Computed values

We ran DFT-r2SCAN on the Mössbauer hyperfine parameters of 197Au in Au1 Nb2 in Fmmm and found that its gold quadrupole splitting Δ is -2.12 mm/s, its zz component of the Au electric-field-gradient tensor in its principal axis system is -18.7 ×10²¹ V/m² and its η of the EFG at Au is 0.67.
We ran DFT-r2SCAN on the Mössbauer hyperfine parameters of 197Au in Au1 Ge3 La3 in Imm2 and found that its gold quadrupole splitting Δ is 3.22 mm/s, its zz component of the Au electric-field-gradient tensor in its principal axis system is 30.3 ×10²¹ V/m² and its η of the EFG at Au is 0.13.
When the Mössbauer hyperfine parameters of 193Ir in F3 Ir1 in Fd$\bar{3}$m is calculated with DFT-r2SCAN, the iridium quadrupole splitting Δ is 0.51 mm/s, the zz component of the Ir electric-field-gradient tensor in its principal axis system is 3.28 ×10²¹ V/m² and the η of the EFG at Ir is 0.00.
When the Mössbauer hyperfine parameters of 193Ir in Br2 Ir1 Th2 in R$\bar{3}$m is calculated with r²SCAN+rVV10, the iridium quadrupole splitting Δ is -2.93 mm/s, the zz component of the Ir electric-field-gradient tensor in its principal axis system is -19.0 ×10²¹ V/m² and the η of the EFG at Ir is 0.00.
We ran DFT-r2SCAN on the Mössbauer hyperfine parameters of 197Au in Au1 Rh2 Zn3 in Cmmm and found that its gold quadrupole splitting Δ is 2.58 mm/s, its zz component of the Au electric-field-gradient tensor in its principal axis system is 24.0 ×10²¹ V/m² and its η of the EFG at Au is 0.27.
When the Mössbauer hyperfine parameters of 193Ir in Au1 Ir2 Sc4 in R$\bar{3}$m is calculated with DFT-r2SCAN, the iridium quadrupole splitting Δ is 0.22 mm/s, the zz component of the Ir electric-field-gradient tensor in its principal axis system is 1.40 ×10²¹ V/m² and the η of the EFG at Ir is 0.00.
We ran DFT-r2SCAN on the Mössbauer hyperfine parameters of 197Au in Au1 In2 Mg1 in Cmcm and found that its gold quadrupole splitting Δ is 0.50 mm/s, its zz component of the Au electric-field-gradient tensor in its principal axis system is 4.50 ×10²¹ V/m² and its η of the EFG at Au is 0.55.
We ran r²SCAN+rVV10 on the 197Au Mössbauer spectrum of BaLaAuS3 in Pnma and found that its gold quadrupole splitting Δ is -1.44 mm/s, its zz component of the Au electric-field-gradient tensor in its principal axis system is -12.6 ×10²¹ V/m² and its η of the EFG at Au is 0.72.